Relaxed structures from a DFT study of interstitial O near the interface of HfO2/SiO2 on Si0.75Ge0.25(001) strained to Si

They can include metastable forms and reference structures, such as a clean host or a free molecule. Learned potentials proposed many of the starting structures, and made any amorphous part.

A periodic cell (Ge22H4Hf33O131Si100), relaxed in HSE06:
290
Lattice="10.8885 0 0 0 10.8885 0 1.0626 -0.3853 38.1647" pbc="T T T"
O 2.855 2.754 0.104
Si 4.057 3.852 0.236
O 8.327 8.128 0.155
Si 9.488 9.264 0.214
Si 1.609 1.737 0.342
Si 2.014 7.06 0.298
Si 4.083 9.385 0.282
Si 7.217 6.979 0.415
Si 7.509 1.794 0.503
Si 9.146 3.556 0.5
Ge 2.842 0.048 1.549
Si 0.262 8.134 1.501
Si 8.526 0.044 1.641
Si 5.688 2.77 1.618
Si 3.082 5.503 1.639
Ge 5.597 8.178 1.637
Ge 8.316 5.381 1.74
Ge 0.075 2.746 1.772
Si 4.31 1.367 2.938
Ge 1.569 4.208 2.992
Si 9.831 6.781 2.953
Si 1.533 9.513 2.971
Ge 7.031 9.61 2.972
Si 6.927 4.084 3.137
Si 4.348 6.797 3.112
Si 9.777 1.282 3.179
Ge 2.946 2.73 4.346
Ge 8.425 8.151 4.331
Si 5.625 0.038 4.371
Si 8.358 2.706 4.422
Si 0.215 5.501 4.429
Si 2.925 8.193 4.364
Si 5.666 5.466 4.512
Si 0.273 10.833 4.465
Si 6.986 1.365 5.746
Si 1.579 6.847 5.744
Si 1.605 1.359 5.788
Si 4.271 4.097 5.772
Si 9.75 4.088 5.767
Si 7.07 6.822 5.804
Si 4.299 9.542 5.758
Si 9.754 9.511 5.763
Ge 8.368 -0.003 7.12
Si 0.226 2.72 7.135
Ge 5.622 2.714 7.137
Ge 2.922 5.476 7.143
Si 5.691 8.191 7.131
Si 2.98 0.038 7.152
Si 8.427 5.463 7.158
Ge 11.08 8.139 7.156
Si 9.752 1.364 8.501
Si 1.56 4.088 8.518
Ge 7.015 4.114 8.53
Si 4.365 6.811 8.496
Si 7.02 9.531 8.544
Ge 1.58 9.561 8.522
Si 4.304 1.363 8.577
Si 9.735 6.791 8.585
Si 5.706 0.023 9.92
Si 11.036 -0.008 9.887
Ge 8.374 2.684 9.931
Si 2.958 2.788 9.884
Si 11.118 5.43 9.91
Si 5.651 5.47 9.927
Ge 3.028 8.178 9.886
Si 8.365 8.177 9.922
Si 1.552 1.385 11.099
Si 1.656 6.777 11.216
Si 4.334 4.105 11.334
Si 9.712 4.115 11.251
Si 6.985 6.841 11.279
Si 9.698 9.529 11.329
Si 4.384 9.564 11.274
Si 7.02 1.323 11.39
Ge 2.956 0.107 12.485
Ge 11.045 2.641 12.505
Si 11.207 8.156 12.513
Si 5.681 2.728 12.741
Si 3.009 5.528 12.674
Ge 8.351 5.485 12.66
Si 8.329 -0.057 12.812
Ge 5.67 8.194 12.756
Ge 1.6 4.029 13.816
Si 1.632 9.579 13.826
Si 9.965 6.761 13.885
Si 9.753 1.32 14.039
Si 4.274 1.352 14.046
Si 6.997 4.115 14.128
Si 4.227 6.913 14.193
Ge 6.925 9.579 14.386
O 9.39 7.838 14.988
Si 0.522 0.168 15.244
Si 2.63 2.489 15.205
Si 10.974 5.141 15.174
Si 8.703 2.971 15.299
Si 3.202 8.767 15.347
Si 5.857 5.762 15.434
Si 4.956 10.456 15.395
O 1.567 1.347 15.683
O 9.825 4.091 15.749
O 7.111 6.731 15.832
Si 8.057 8.041 15.868
H 0.787 5.793 16.298
O 8.152 2.22 16.642
O 2.996 3.318 16.551
O 11.135 10.27 16.657
H 5.215 -0.004 16.8
O 2.386 8.645 16.801
O 5.158 5.404 16.863
O 8.587 8.172 17.407
Si 1.195 9.387 17.646
Si 7.846 2.72 18.15
Si 2.541 3.418 18.098
O 6.432 3.508 18.077
O 1.031 4.045 18.231
O 9.976 5.977 18.161
Si 5.302 4.643 18.273
Si 9.679 7.549 18.442
O 11.096 8.322 18.356
O 9.19 3.521 18.617
O 2.611 1.941 18.721
O 3.795 4.24 18.751
Si 10.455 4.55 18.795
O 1.902 10.293 18.789
O 7.503 1.486 19.111
O 5.934 5.559 19.452
Si 2.013 0.777 19.647
O 9.001 7.719 19.919
O 11.402 1.279 20.035
O 6.664 10.073 20.152
Si 7.521 0.551 20.418
O 10.661 4.766 20.372
O 9.105 0.25 20.664
O 2.89 0.592 20.986
Si 6.363 5.189 20.973
Si 10.377 1.037 21.232
O 7.803 4.542 21.267
Si 9.173 7.99 21.495
Hf 5.985 8.79 21.469
O 5.248 4.173 21.599
O 6.362 6.658 21.678
O 7.026 1.233 21.787
O 3.212 5.772 21.84
O 10.308 8.977 21.873
Hf 9.692 4.469 22
O 4.141 8.227 22.048
O 10.019 2.422 22.072
O 2.824 3.157 22.315
O 9.315 6.576 22.329
O 1.54 7.735 22.318
O 7.812 8.551 22.28
Si 3.854 4.381 22.354
O 11.076 0.304 22.498
Si 2.994 7.203 22.543
O 5.404 10.251 22.744
Hf 3.104 1.051 22.896
O 11.255 4.802 23.322
Hf 0.701 9.258 23.329
O 2.602 9.981 23.444
Hf 7.537 6.622 23.529
Hf 6.556 0.846 23.68
O 4.852 1.917 23.732
O 1.585 1.83 23.898
O 3.813 4.599 24.011
O 6.437 4.99 24.003
Hf 10.427 1.554 24.121
O 8.827 4.85 24.138
O 8.391 1.968 24.172
O 3.32 7.218 24.215
O 5.846 7.594 24.24
Hf 4.427 9.202 24.309
Hf 1.824 3.837 24.353
O 11.444 7.837 24.84
Hf 10.397 6.041 24.892
O 10.638 10.622 24.905
O 8.699 7.436 24.971
O 6.211 10.149 25.056
Hf 7.474 3.595 25.191
Hf 5.01 5.903 25.17
O 3.706 0.309 25.269
O 10.99 3.058 25.433
O 1.348 5.486 25.622
O 6.546 1.671 25.683
Hf 4.507 2.172 25.872
O 2.695 3.011 26.068
O 5.557 3.995 26.112
Hf 2.133 7.312 26.187
O 3.689 8.762 26.206
O 6.678 6.255 26.502
O 3.724 6.014 26.682
O 8.6 9.762 26.691
O 9.775 5.995 26.777
Hf 6.818 -0.252 26.916
O 1.449 0.766 27.037
Hf 8.283 7.571 26.963
Hf 10.517 10.425 26.963
O 7.965 3.741 27.084
O 1.265 9.115 27.052
Hf 3.009 10.46 27.099
O 9.919 1.45 27.215
Hf 0.925 2.704 27.334
O 4.677 0.904 27.529
O 6.493 8.819 27.73
Hf 6.493 4.908 28.071
O 1.922 6.892 28.243
O 9.956 7.924 28.201
O 7.248 1.132 28.344
O 10.371 3.904 28.37
O 2.226 3.778 28.495
Hf 8.859 2.489 28.551
O 4.89 3.681 28.657
Hf 3.363 5.461 28.669
O 8.01 6.16 28.718
Hf 9.944 5.847 28.916
O 5.201 6.394 29.014
O 10.608 10.321 29.04
O 2.757 9.702 29.059
Hf 0.814 8.499 29.152
Hf 5.582 1.874 29.367
O 0.909 1.859 29.533
O 7.284 3.452 29.58
Hf 5.758 8.327 29.561
O 5.395 10.474 29.818
O 3.72 1.496 30.071
O 11.052 6.921 30.285
O 9.252 1.857 30.439
Hf 2.346 2.958 30.373
O 7.37 8.203 30.543
O 2.881 5.094 30.551
Hf 3.605 10.357 30.699
Hf 10.88 0.473 30.754
O 9.532 4.631 30.924
O 4.409 8.472 31.07
O 0.878 9.344 31.057
O 5.845 2.479 31.413
Hf 7.916 3.223 31.569
O 1.936 0.828 31.772
O 1.054 3.669 31.834
Si 10.573 4.476 32.136
Si 7.705 8.394 32.109
O 3.501 3.372 32.233
O 7.065 4.908 32.252
Hf 11.15 7.845 32.311
O 9.87 0.086 32.448
O 2.39 7.197 32.429
O 9.162 7.831 32.37
O 7.458 9.938 32.489
Hf 2.506 5.17 32.628
Si 4.82 2.581 32.679
O 7.803 1.691 32.806
O 11.232 5.792 32.785
O 6.5 7.576 32.924
O 3.205 9.823 32.871
O 4.242 1.101 33.043
Si 8.402 0.233 33.095
O 4.727 5.937 33.115
Hf 4.05 7.935 33.131
Si 2.734 0.456 33.16
O 9.765 3.565 33.244
Si 6.374 5.926 33.26
O 5.424 3.291 34.016
O 11.185 8.696 34.103
O 1.915 0.766 34.476
O 2.435 5.184 34.588
O 8.257 0.045 34.717
O 7.186 5.829 34.67
Si 9.98 3.411 34.901
O 3.415 7.594 34.986
O 11.507 2.864 35.242
O 8.794 2.476 35.435
O 9.626 4.885 35.442
O 9.264 7.441 35.415
O 3.484 2.513 35.499
Si 5.108 2.769 35.542
Si 10.758 8.117 35.535
Si 1.953 1.938 35.604
Si 8.486 6.04 35.63
Si 2.441 6.432 35.608
Si 7.803 1.218 35.726
O 6.193 1.545 35.673
O 11.826 6.962 35.896
O 5.444 3.76 36.794
O 10.815 9.19 36.783
O 1.869 1.241 37.061
O 2.851 5.858 37.075
O 7.87 5.974 37.128
O 8.115 0.757 37.231
H 5.8 9.572 37.242
H 10.702 3.604 37.346
O 4.03 7.906 37.976

A periodic cell (Ge22H4Hf33O131Si100, charge -1, net moment 1 μB), relaxed in HSE06:
290
Lattice="10.8885 0 0 0 10.8885 0 1.0626 -0.3853 38.1647" pbc="T T T"
O 2.824 2.775 0.081
O 8.293 8.149 0.124
Si 4.029 3.868 0.232
Si 9.459 9.279 0.205
Si 1.583 1.754 0.34
Si 1.98 7.077 0.3
Si 4.041 9.403 0.266
Si 7.188 6.997 0.405
Si 7.479 1.812 0.503
Si 9.112 3.576 0.491
Ge 2.811 0.066 1.542
Si 0.224 8.152 1.497
Si 8.497 0.06 1.629
Si 5.654 2.787 1.611
Si 3.052 5.522 1.631
Ge 5.56 8.196 1.614
Ge 8.283 5.402 1.731
Ge 10.932 2.768 1.757
Si 4.271 1.391 2.93
Si 9.787 6.808 2.949
Ge 6.989 9.633 2.948
Ge 1.531 4.233 2.979
Si 1.494 9.537 2.962
Si 6.89 4.108 3.127
Si 4.313 6.822 3.098
Si 9.743 1.304 3.163
Ge 2.903 2.756 4.333
Si 2.886 8.215 4.35
Ge 8.372 8.18 4.317
Si 5.588 0.059 4.354
Si 8.32 2.725 4.405
Si 0.175 5.527 4.414
Si 0.234 -0.03 4.455
Si 5.624 5.492 4.499
Si 6.944 1.386 5.727
Si 9.707 4.113 5.744
Si 1.536 6.874 5.729
Si 9.705 9.538 5.743
Si 4.257 9.569 5.738
Si 1.559 1.391 5.776
Si 4.226 4.124 5.758
Si 7.014 6.859 5.792
Ge 8.326 0.025 7.105
Si 2.938 0.066 7.124
Ge 5.577 2.735 7.113
Si 11.072 2.762 7.125
Ge 2.873 5.5 7.13
Si 8.378 5.492 7.117
Si 5.627 8.22 7.13
Ge 11.029 8.166 7.135
Si 9.7 1.412 8.479
Si 1.516 4.125 8.524
Ge 6.961 4.158 8.486
Si 4.283 6.846 8.499
Ge 1.525 9.603 8.485
Si 6.974 9.559 8.526
Si 4.25 1.391 8.553
Si 9.69 6.798 8.552
Si 11.008 0.052 9.848
Si 5.654 0.059 9.892
Si 2.916 2.813 9.879
Ge 8.325 2.754 9.891
Si 5.584 5.485 9.893
Si 11.059 5.462 9.918
Ge 2.911 8.202 9.884
Si 8.319 8.175 9.877
Si 1.496 1.442 11.11
Si 6.931 6.836 11.231
Si 4.315 9.581 11.212
Si 9.663 9.562 11.226
Si 6.958 1.413 11.324
Si 4.273 4.144 11.332
Si 9.679 4.125 11.261
Si 1.535 6.828 11.272
Ge 2.935 0.147 12.447
Si 8.271 -0.041 12.618
Ge 11.025 2.691 12.574
Ge 8.314 5.517 12.649
Si 11.083 8.252 12.58
Si 5.656 2.802 12.748
Si 2.894 5.523 12.671
Ge 5.599 8.191 12.662
Si 1.638 9.62 13.815
Si 9.689 1.203 13.945
Si 4.232 1.398 14.013
Ge 1.387 4.239 13.953
Si 9.738 6.939 13.959
Si 4.176 6.899 14.121
Si 7.024 4.152 14.175
Ge 6.983 9.523 14.158
Si 0.513 0.182 15.231
Si 2.542 2.579 15.162
Si 8.678 2.792 15.262
Si 3.244 8.781 15.282
Si 5.033 10.44 15.277
Si 10.431 5.208 15.433
Si 5.816 5.833 15.418
O 1.507 1.408 15.649
O 10.073 3.585 15.581
O 6.824 7.075 15.814
Si 8.451 7.116 15.921
O 8.893 5.569 16.174
H 0.539 5.702 16.403
O 3.065 3.266 16.549
H 5.315 -0.048 16.687
O 8.127 2.13 16.659
O 11.196 10.274 16.666
O 2.465 8.672 16.766
O 5.193 5.389 16.864
O 8.902 7.925 17.278
Si 1.292 9.405 17.629
Si 7.922 2.708 18.145
Si 2.65 3.367 18.095
O 6.524 3.524 18.118
O 1.144 3.962 18.277
Si 5.374 4.64 18.264
O 11.248 8.347 18.423
O 10.25 5.954 18.506
Si 9.874 7.51 18.504
O 9.292 3.491 18.577
O 2.744 1.91 18.763
O 3.885 4.206 18.758
O 2.006 10.297 18.784
Si 10.597 4.433 18.89
O 7.592 1.509 19.168
O 5.974 5.567 19.462
Si 2.105 0.758 19.66
O 9.068 7.812 19.909
O 0.604 1.262 20.066
O 6.731 10.071 20.171
Si 7.605 0.54 20.437
O 10.788 4.469 20.486
O 9.187 0.212 20.688
O 2.962 0.554 21.016
Si 6.397 5.163 20.969
Si 10.462 0.998 21.252
O 7.835 4.504 21.271
Si 9.203 7.974 21.499
Hf 6.028 8.769 21.451
O 5.282 4.149 21.607
O 6.396 6.626 21.694
O 7.114 1.2 21.824
O 3.244 5.745 21.856
Hf 9.707 4.401 22.041
O 10.315 8.95 21.969
O 10.051 2.346 22.137
O 4.191 8.2 22.081
O 2.854 3.131 22.337
O 9.333 6.531 22.288
O 1.583 7.716 22.329
O 7.834 8.517 22.287
Si 3.889 4.351 22.361
O 11.185 0.271 22.512
Si 3.034 7.177 22.556
O 5.465 10.213 22.751
Hf 3.132 1.023 22.916
O 11.281 4.781 23.356
Hf 0.752 9.231 23.361
Hf 7.573 6.59 23.525
O 2.66 9.947 23.472
Hf 6.597 0.818 23.692
O 4.891 1.885 23.739
O 1.624 1.812 23.938
O 3.85 4.567 24.023
O 6.472 4.958 24.017
Hf 10.469 1.521 24.137
O 8.43 1.947 24.214
O 8.858 4.828 24.163
O 3.356 7.183 24.231
O 5.888 7.557 24.263
Hf 4.479 9.164 24.308
Hf 1.858 3.816 24.368
Hf 10.433 6.012 24.915
O 11.486 7.803 24.865
O 10.67 10.585 24.919
O 8.736 7.408 24.975
O 6.243 10.122 25.073
Hf 7.508 3.569 25.211
Hf 5.045 5.873 25.179
O 3.735 0.299 25.288
O 11.016 3.036 25.45
O 6.573 1.645 25.704
O 1.382 5.459 25.654
Hf 4.536 2.151 25.877
O 2.726 2.994 26.09
O 5.592 3.972 26.132
Hf 2.173 7.289 26.202
O 3.722 8.745 26.212
O 6.709 6.234 26.518
O 3.764 5.991 26.698
O 8.625 9.74 26.702
O 9.796 5.969 26.795
Hf 6.846 -0.267 26.928
O 1.472 0.745 27.047
Hf 8.31 7.55 26.965
Hf 10.543 10.4 26.975
O 7.995 3.723 27.105
O 1.297 9.096 27.064
Hf 3.037 10.442 27.1
O 9.941 1.425 27.228
Hf 0.951 2.683 27.343
O 4.702 0.891 27.545
O 6.511 8.804 27.739
Hf 6.519 4.891 28.084
O 9.986 7.908 28.203
O 1.959 6.878 28.258
O 7.273 1.112 28.363
O 10.397 3.884 28.384
O 2.245 3.761 28.509
Hf 8.886 2.469 28.563
O 4.911 3.671 28.672
Hf 3.393 5.438 28.681
O 8.034 6.146 28.732
Hf 9.966 5.827 28.926
O 5.227 6.378 29.031
O 2.783 9.688 29.067
O 10.629 10.301 29.052
Hf 0.842 8.481 29.159
Hf 5.601 1.857 29.375
O 0.925 1.838 29.54
O 7.304 3.431 29.589
Hf 5.772 8.315 29.565
O 5.415 10.465 29.834
O 3.736 1.485 30.079
O 11.075 6.904 30.29
Hf 2.358 2.942 30.383
O 9.275 1.844 30.453
O 7.386 8.195 30.542
O 2.897 5.079 30.561
Hf 3.623 10.347 30.708
Hf 10.897 0.456 30.764
O 9.543 4.624 30.921
O 4.421 8.461 31.076
O 0.897 9.329 31.065
O 5.854 2.471 31.419
Hf 7.93 3.211 31.576
O 1.949 0.816 31.775
O 1.06 3.656 31.838
Si 10.58 4.467 32.137
Si 7.716 8.378 32.109
O 3.503 3.354 32.241
O 7.069 4.898 32.242
Hf 11.161 7.833 32.316
O 2.397 7.185 32.431
O 9.171 7.81 32.367
O 9.879 0.07 32.456
O 7.47 9.92 32.495
Hf 2.513 5.158 32.634
Si 4.828 2.571 32.684
O 7.808 1.673 32.802
O 11.239 5.779 32.79
O 6.505 7.561 32.917
O 3.216 9.812 32.878
O 4.254 1.088 33.046
Si 8.41 0.218 33.101
O 4.73 5.924 33.111
Hf 4.056 7.924 33.134
Si 2.745 0.445 33.166
O 9.758 3.558 33.236
Si 6.377 5.912 33.253
O 5.428 3.29 34.015
O 11.182 8.7 34.096
O 1.913 0.759 34.472
O 2.438 5.179 34.591
O 8.253 0.039 34.721
O 7.186 5.816 34.661
Si 9.972 3.407 34.899
O 3.416 7.585 34.984
O 11.5 2.86 35.225
O 8.781 2.475 35.42
O 9.622 4.885 35.431
O 9.258 7.439 35.396
O 3.476 2.511 35.481
Si 5.1 2.77 35.543
Si 10.749 8.12 35.529
Si 1.945 1.936 35.598
Si 8.482 6.039 35.625
Si 2.435 6.43 35.61
Si 7.791 1.216 35.725
O 6.181 1.542 35.664
O 11.817 6.963 35.877
O 5.43 3.767 36.785
O 10.802 9.195 36.769
O 1.852 1.244 37.051
O 2.829 5.86 37.078
O 7.857 5.979 37.114
O 8.099 0.764 37.228
H 5.748 9.589 37.218
H 10.659 3.612 37.328
O 3.982 7.929 37.959

A periodic cell (Ge22H4Hf33O131Si100, charge -2), relaxed in HSE06:
290
Lattice="10.8885 0 0 0 10.8885 0 1.0626 -0.3853 38.1647" pbc="T T T"
O 2.814 2.792 0.069
O 8.282 8.168 0.11
Si 4.022 3.881 0.238
Si 9.452 9.293 0.209
Si 1.577 1.769 0.348
Si 1.97 7.09 0.309
Si 4.026 9.418 0.277
Si 7.18 7.015 0.409
Si 7.472 1.829 0.511
Si 9.102 3.595 0.498
Si 0.213 8.166 1.508
Ge 2.8 0.082 1.556
Si 8.488 0.077 1.637
Si 5.644 2.8 1.62
Si 3.045 5.537 1.637
Ge 5.55 8.213 1.621
Ge 8.274 5.422 1.738
Ge 10.924 2.786 1.763
Si 4.261 1.408 2.946
Ge 1.524 4.25 2.989
Si 9.775 6.824 2.966
Si 1.479 9.555 2.976
Ge 6.98 9.652 2.959
Si 6.878 4.128 3.135
Si 4.302 6.84 3.109
Si 9.731 1.326 3.173
Ge 8.36 8.201 4.334
Si 5.578 0.077 4.37
Si 8.308 2.75 4.418
Ge 2.893 2.774 4.35
Si 0.171 5.543 4.428
Si 2.875 8.235 4.364
Si 0.217 -0.009 4.47
Si 5.612 5.509 4.511
Si 6.934 1.408 5.743
Si 1.526 6.895 5.747
Si 1.544 1.412 5.793
Si 4.216 4.144 5.776
Si 9.697 4.136 5.763
Si 6.994 6.882 5.808
Si 4.243 9.589 5.758
Si 9.693 9.558 5.764
Ge 8.308 0.043 7.124
Si 2.921 0.088 7.145
Ge 5.569 2.758 7.134
Si 11.05 2.771 7.148
Ge 2.864 5.522 7.15
Si 8.378 5.537 7.131
Si 5.606 8.239 7.157
Ge 11.023 8.19 7.158
Si 9.692 1.405 8.513
Si 1.488 4.155 8.532
Ge 6.975 4.188 8.482
Si 4.264 6.866 8.537
Ge 1.518 9.622 8.519
Si 4.236 1.413 8.572
Si 9.665 6.854 8.59
Si 6.951 9.585 8.55
Si 10.983 0.031 9.905
Si 5.627 0.073 9.919
Si 2.885 2.839 9.877
Ge 8.31 2.764 9.895
Si 5.624 5.525 9.895
Si 11.031 5.494 9.931
Ge 2.888 8.224 9.939
Si 8.312 8.252 9.935
Si 1.475 1.453 11.115
Si 6.961 1.418 11.327
Si 9.668 4.134 11.262
Si 4.29 4.17 11.275
Si 1.454 6.875 11.32
Si 6.927 6.904 11.268
Si 4.317 9.581 11.271
Si 9.605 9.631 11.372
Ge 2.886 0.14 12.46
Ge 10.967 2.662 12.58
Ge 8.283 5.504 12.63
Si 2.973 5.613 12.579
Si 5.601 2.769 12.694
Si 10.963 8.222 12.728
Si 8.243 0.107 12.771
Ge 5.672 8.289 12.758
Ge 1.681 4.061 13.724
Si 1.522 9.686 13.848
Si 4.281 1.307 14.017
Si 6.899 4.172 14.078
Si 9.696 6.742 14.127
Si 4.126 6.977 14.119
Si 9.538 1.528 14.16
Ge 7.201 9.448 14.338
Si 11.127 5.179 15.128
Si 11.286 0.302 15.24
Si 2.654 2.488 15.155
Si 3.189 8.86 15.259
Si 5.111 10.376 15.255
Si 5.695 5.791 15.371
Si 8.657 3.517 15.534
O 1.516 1.434 15.655
O 10.277 3.887 15.713
O 6.729 7.014 15.771
Si 8.303 6.659 16.016
H 0.962 5.885 16.222
O 8.262 5.062 16.365
O 3.095 3.257 16.534
H 5.226 -0.05 16.677
O 8.172 2.456 16.712
O 11.14 10.361 16.684
O 2.41 8.718 16.751
O 5.192 5.257 16.851
O 8.773 7.552 17.317
Si 1.212 9.423 17.591
Si 2.696 3.284 18.083
Si 7.94 2.76 18.253
O 1.18 3.813 18.324
Si 5.36 4.632 18.302
O 11.142 8.333 18.316
O 6.52 3.521 18.425
O 10.399 5.843 18.362
Si 9.88 7.356 18.459
O 2.82 1.802 18.706
O 9.326 3.443 18.819
O 3.878 4.155 18.793
O 1.911 10.232 18.829
Si 10.672 4.368 18.92
O 7.64 1.417 19.101
O 5.891 5.656 19.476
Si 2.116 0.715 19.635
O 9.145 7.617 19.921
O 0.65 1.308 20.069
O 6.787 10.017 20.154
Si 7.646 0.499 20.4
O 10.883 4.578 20.514
O 9.229 0.196 20.676
Si 6.387 5.178 20.942
O 2.976 0.52 20.999
Si 10.492 1.005 21.227
O 7.847 4.562 21.256
Hf 6.055 8.734 21.426
Si 9.256 7.918 21.489
O 5.304 4.136 21.599
O 6.378 6.614 21.72
O 7.14 1.169 21.785
O 3.264 5.734 21.853
O 10.34 8.943 21.929
Hf 9.731 4.403 22.004
O 10.067 2.349 22.113
O 4.207 8.196 22.099
O 7.87 8.465 22.247
O 2.866 3.12 22.317
Si 3.906 4.335 22.346
O 1.6 7.704 22.324
O 9.4 6.52 22.361
O 11.21 0.273 22.494
Si 3.051 7.164 22.552
O 5.516 10.177 22.731
Hf 3.127 1.018 22.883
Hf 0.766 9.228 23.335
O 11.284 4.754 23.355
Hf 7.582 6.561 23.512
O 2.675 9.942 23.462
Hf 6.613 0.806 23.654
O 4.897 1.855 23.707
O 1.634 1.812 23.928
O 3.865 4.543 24.014
O 6.477 4.936 24.022
Hf 10.48 1.522 24.115
O 8.44 1.934 24.194
O 8.863 4.809 24.163
O 3.367 7.162 24.228
O 5.901 7.538 24.269
Hf 4.499 9.147 24.283
Hf 1.868 3.811 24.362
O 11.492 7.807 24.847
Hf 10.435 6.015 24.883
O 10.677 10.587 24.903
O 8.729 7.401 24.968
O 6.247 10.12 25.058
Hf 7.519 3.555 25.204
Hf 5.052 5.859 25.176
O 3.738 0.295 25.285
O 11.025 3.019 25.447
O 1.383 5.458 25.636
O 6.579 1.638 25.679
Hf 4.542 2.138 25.851
O 2.735 2.987 26.086
O 5.599 3.961 26.139
Hf 2.177 7.285 26.187
O 3.727 8.738 26.194
O 6.708 6.231 26.521
O 3.764 5.983 26.692
O 8.632 9.736 26.689
O 9.806 5.973 26.775
Hf 6.856 -0.265 26.908
O 1.479 0.738 27.042
Hf 8.316 7.543 26.952
Hf 10.551 10.396 26.96
O 8.001 3.719 27.101
O 1.304 9.092 27.053
Hf 3.048 10.436 27.085
O 9.946 1.418 27.227
Hf 0.959 2.676 27.336
O 4.709 0.896 27.534
O 6.51 8.815 27.732
Hf 6.525 4.886 28.08
O 1.962 6.875 28.247
O 9.994 7.908 28.191
O 7.275 1.113 28.35
O 10.404 3.881 28.373
O 2.248 3.762 28.503
Hf 8.892 2.466 28.556
O 4.914 3.681 28.684
Hf 3.4 5.438 28.677
O 8.046 6.139 28.723
Hf 9.978 5.827 28.908
O 5.231 6.386 29.026
O 10.637 10.299 29.041
Hf 0.849 8.479 29.149
O 2.794 9.683 29.058
Hf 5.603 1.855 29.368
O 0.93 1.838 29.535
O 7.309 3.427 29.584
Hf 5.771 8.323 29.557
O 5.417 10.476 29.836
O 3.735 1.488 30.07
O 11.079 6.905 30.28
O 9.28 1.84 30.446
Hf 2.361 2.946 30.378
O 7.387 8.203 30.532
O 2.894 5.084 30.556
Hf 3.62 10.351 30.703
Hf 10.9 0.454 30.755
O 9.549 4.621 30.914
O 4.425 8.468 31.072
O 0.906 9.329 31.057
O 5.856 2.472 31.415
Hf 7.934 3.213 31.571
O 1.951 0.817 31.77
O 1.063 3.656 31.836
Si 10.584 4.467 32.132
Si 7.72 8.38 32.1
O 3.508 3.36 32.233
O 7.072 4.9 32.238
Hf 11.166 7.836 32.313
O 9.884 0.07 32.45
O 2.4 7.189 32.427
O 9.176 7.81 32.35
O 7.477 9.92 32.493
Hf 2.516 5.161 32.633
Si 4.832 2.575 32.681
O 7.814 1.672 32.791
O 11.244 5.782 32.781
O 6.51 7.562 32.907
O 3.216 9.816 32.874
O 4.254 1.092 33.039
Si 8.416 0.22 33.1
O 4.733 5.929 33.104
Hf 4.059 7.928 33.132
Si 2.745 0.45 33.163
O 9.76 3.564 33.232
Si 6.381 5.914 33.249
O 5.428 3.295 34.012
O 11.177 8.707 34.088
O 1.913 0.766 34.467
O 2.444 5.19 34.587
O 8.256 0.048 34.718
O 7.187 5.822 34.657
Si 9.972 3.415 34.899
O 3.419 7.592 34.978
O 11.5 2.867 35.218
O 8.778 2.483 35.409
O 9.621 4.894 35.424
O 9.257 7.447 35.385
O 3.475 2.517 35.47
Si 5.099 2.777 35.544
Si 10.746 8.13 35.527
Si 1.945 1.94 35.599
Si 8.481 6.049 35.627
Si 2.436 6.439 35.612
Si 7.791 1.224 35.726
O 6.181 1.547 35.655
O 11.816 6.97 35.86
O 5.429 3.773 36.783
O 10.802 9.202 36.766
O 1.85 1.252 37.049
O 2.825 5.876 37.078
O 7.855 5.993 37.113
O 8.099 0.781 37.228
H 5.725 9.606 37.225
H 10.639 3.623 37.327
O 3.966 7.945 37.959
